Q: What does r2SCAN meta-GGA give for LaRh2Al2 in P4/nmm, tetragonal?
A: The unscreened Drude plasma frequency ħω_p is 3.78 eV, the minimum principal-axis bare plasma energy ħω_p,min is 2.95 eV, the lowest plasmon energy is 13.78 eV, the absorptance averaged over the solar spectrum in the opaque limit is 40 %, the visible light transmittance of a 10 nm film is 23 % and the width of the hyperbolic frequency range is 0.00 eV.

Task: estimate the r2SCAN meta-GGA result for Pd6BeSb2 in P-62m, hexagonal.
Answer: unscreened Drude plasma frequency ħω_p 4.21 eV, lowest plasmon energy 16.62 eV, absorptance averaged over the solar spectrum in the opaque limit 41 %, visible light transmittance of a 10 nm film 24 %, width of the hyperbolic frequency range 0.00 eV and mean ε2 over 800–2500 nm (interband only, no Drude term) 35

Q: What does r2SCAN meta-GGA give for ZrPtAuZn in F-43m?
A: The unscreened Drude plasma frequency ħω_p is 5.89 eV, the lowest plasmon energy is 13.05 eV, the plasmonic quality factor −ε1/ε2 at 633 nm is 0.20, the absorptance averaged over the solar spectrum in the opaque limit is 37 %, the visible light transmittance of a 10 nm film is 41 % and the mean ε2 over 800–2500 nm (interband only, no Drude term) is 36.

Task: estimate the r2SCAN meta-GGA result for Ca4Au9Al13 in P-6m2.
Answer: unscreened Drude plasma frequency ħω_p 3.93 eV, minimum principal-axis bare plasma energy ħω_p,min 2.81 eV, lowest plasmon energy 13.34 eV, plasmonic quality factor −ε1/ε2 at 633 nm 1.0, absorptance averaged over the solar spectrum in the opaque limit 31 % and visible light transmittance of a 10 nm film 37 %